Within r²SCAN, for the best-conducting or the mean polarisation, Nb13Pt3 (space group Fm-3) (wavelength: 633, thickness: 10) is found to have a lowest plasmon excitation energy (polarization-averaged or polarized along the best-conducting direction) of 22.47 eV. Within r²SCAN, for the best-conducting or the mean polarisation, ordered LiIn1.5Al0.5 (space group Pmma) is found to have a lowest plasmon excitation energy (polarization-averaged or polarized along the best-conducting direction) of 11.71 eV. Ta2P (space group Pnnm) was studied in r²SCAN, for the best-conducting or the mean polarisation (remark: above a zero of ε1 at 1.83 eV that is too damped to count), where its lowest plasmon excitation energy (polarization-averaged or polarized along the best-conducting direction) equals 22.35 eV. Within r²SCAN, for the best-conducting or the mean polarisation, CaPtSb (space group Pnma) is found to have a lowest plasmon excitation energy (polarization-averaged or polarized along the best-conducting direction) of 13.74 eV. Rb2C6H (space group P-3m1) was studied in r²SCAN+rVV10, for the best-conducting or the mean polarisation, where its lowest plasmon excitation energy (polarization-averaged or polarized along the best-conducting direction) equals 2.49 eV. Mg2PdIn2 (space group I4/mmm) was studied in r²SCAN+rVV10, for the best-conducting or the mean polarisation, where its lowest plasmon excitation energy (polarization-averaged or polarized along the best-conducting direction) equals 11.96 eV. Within PBEsol, for the best-conducting or the mean polarisation, CaZnGa (space group P-6m2) (wavelength: 350, thickness: 10) (remark: above a zero of ε1 at 2.48 eV that is too damped to count) is found to have a lowest plasmon excitation energy (polarization-averaged or polarized along the best-conducting direction) of 12.03 eV. SrBiI (space group P4/nmm) was studied in r²SCAN, for the best-conducting or the mean polarisation, where its lowest plasmon excitation energy (polarization-averaged or polarized along the best-conducting direction) equals 2.54 eV. Within r²SCAN, for the best-conducting or the mean polarisation, CrB-type VB (space group Cmcm) is found to have a lowest plasmon excitation energy (polarization-averaged or polarized along the best-conducting direction) of 12.04 eV. Within r²SCAN, for the best-conducting or the mean polarisation, YMgPdSn (space group F-43m) is found to have a lowest plasmon excitation energy (polarization-averaged or polarized along the best-conducting direction) of 13.04 eV. BaRu2Sb2 (space group I4/mmm) was studied in r²SCAN, for the best-conducting or the mean polarisation (remark: above a zero of ε1 at 0.91 eV that is too damped to count), where its lowest plasmon excitation energy (polarization-averaged or polarized along the best-conducting direction) equals 9.66 eV. Within r²SCAN+rVV10, for the best-conducting or the mean polarisation, KNa4In2 (space group Pmmn) is found to have a lowest plasmon excitation energy (polarization-averaged or polarized along the best-conducting direction) of 8.33 eV. Within r²SCAN, for the best-conducting or the mean polarisation, SrCaPt (space group Pnma) is found to have a lowest plasmon excitation energy (polarization-averaged or polarized along the best-conducting direction) of 8.65 eV. ZrWTc2 (space group Fm-3m) was studied in r²SCAN, for the best-conducting or the mean polarisation, where its lowest plasmon excitation energy (polarization-averaged or polarized along the best-conducting direction) equals 11.02 eV. TiTaO4 (space group Cmmm) was studied in r²SCAN+rVV10, for the best-conducting or the mean polarisation, where its lowest plasmon excitation energy (polarization-averaged or polarized along the best-conducting direction) equals 1.55 eV. Within r²SCAN, for the best-conducting or the mean polarisation, Pd6SbTe2 (space group I4mm) (remark: above a zero of ε1 at 3.10 eV that is too damped to count) is found to have a lowest plasmon excitation energy (polarization-averaged or polarized along the best-conducting direction) of 14.60 eV. Within r²SCAN, for the best-conducting or the mean polarisation, Sc2Al (space group P63/mmc) is found to have a lowest plasmon excitation energy (polarization-averaged or polarized along the best-conducting direction) of 13.82 eV. LiSc4Se5 (space group R-3m) was studied in r²SCAN+rVV10, for the best-conducting or the mean polarisation, where its lowest plasmon excitation energy (polarization-averaged or polarized along the best-conducting direction) equals 1.78 eV. Sr3SnN (space group Pm-3m) was studied in r²SCAN, for the best-conducting or the mean polarisation, where its lowest plasmon excitation energy (polarization-averaged or polarized along the best-conducting direction) equals 1.57 eV. LiMgIn4 (space group P4/mmm) was studied in r²SCAN, for the best-conducting or the mean polarisation, where its lowest plasmon excitation energy (polarization-averaged or polarized along the best-conducting direction) equals 11.50 eV. Within r²SCAN, for the best-conducting or the mean polarisation, ThBeSiC2 (space group P3m1) (wavelength: 633, thickness: 10) is found to have a lowest plasmon excitation energy (polarization-averaged or polarized along the best-conducting direction) of 18.07 eV. LuHfN2 (space group I4_1/amd) was studied in r²SCAN, for the best-conducting or the mean polarisation, where its lowest plasmon excitation energy (polarization-averaged or polarized along the best-conducting direction) equals 2.51 eV. Sc3TaC2 (space group R-3m) was studied in r²SCAN, for the best-conducting or the mean polarisation (remark: above a zero of ε1 at 1.52 eV that is too damped to count), where its lowest plasmon excitation energy (polarization-averaged or polarized along the best-conducting direction) equals 16.25 eV. Within r²SCAN, for the best-conducting or the mean polarisation, Zr2SeS2 (space group C2/m) is found to have a lowest plasmon excitation energy (polarization-averaged or polarized along the best-conducting direction) of 19.90 eV. Within PBEsol, for the best-conducting or the mean polarisation, MgAuGa (space group P-62m) (wavelength: 633, thickness: 10) is found to have a lowest plasmon excitation energy (polarization-averaged or polarized along the best-conducting direction) of 11.09 eV. Within PBEsol, for the best-conducting or the mean polarisation, MgPtGa (space group F-43m) (wavelength: 633, thickness: 10) is found to have a lowest plasmon excitation energy (polarization-averaged or polarized along the best-conducting direction) of 13.89 eV. RaZn2 (space group P6/mmm) was studied in r²SCAN, for the best-conducting or the mean polarisation, where its lowest plasmon excitation energy (polarization-averaged or polarized along the best-conducting direction) equals 7.29 eV. BaCuGe (space group P6_3/mmc) was studied in r²SCAN+rVV10, for the best-conducting or the mean polarisation, where its lowest plasmon excitation energy (polarization-averaged or polarized along the best-conducting direction) equals 2.79 eV. SrNi2Ge2 (space group I4/mmm) (wavelength: 532, thickness: 10) was studied in PBEsol, for the best-conducting or the mean polarisation, where its lowest plasmon excitation energy (polarization-averaged or polarized along the best-conducting direction) equals 13.83 eV. BaCu2Si2 (space group I4/mmm) was studied in r²SCAN, for the best-conducting or the mean polarisation (remark: above a zero of ε1 at 1.84 eV that is too damped to count), where its lowest plasmon excitation energy (polarization-averaged or polarized along the best-conducting direction) equals 13.72 eV. Within r²SCAN+rVV10, for the best-conducting or the mean polarisation, YZrNbN3 (space group P3m1) is found to have a lowest plasmon excitation energy (polarization-averaged or polarized along the best-conducting direction) of 3.11 eV. ZrSi2 (space group Cmcm) was studied in r²SCAN+rVV10, for the best-conducting or the mean polarisation, where its lowest plasmon excitation energy (polarization-averaged or polarized along the best-conducting direction) equals 18.39 eV.